(101) surface of α-cristobalite SiO2 with 4.9 Q³ silanols/nm², band of the Si-O stretch of OH bonded to Si (mixed with the bend of OH bonded to Si; motion of the slab's own bonds; the higher in wavenumber of 2 such; 3 modes per cell) at the reacting site after the step O-H* + HfCp2Me2 → O-Hf(C5H5)2Me* + CH4, supercell cross-section 1.6 nm² by GGA-PBEsol (remark: not checked against measurements; the product may have lower forms; rough, from few k-points) -> IR intensity per cell summed over both in-plane directions 200 km/mol
clean 2×1-reconstructed Si(001) surface, band of the bend of SiH bonded to Ge and two Si (2 modes per cell) at the reacting site after the step Si2H6(g) → Si2H5* + H* (at the two atoms of one dimer (bare Si and bare Ge)), supercell cross-section 2.4 nm² by GGA-PBEsol (remark: not checked against measurements; the product may have lower forms) -> per-cell infrared absorption intensity for light polarized normal to the surface 0.2 km/mol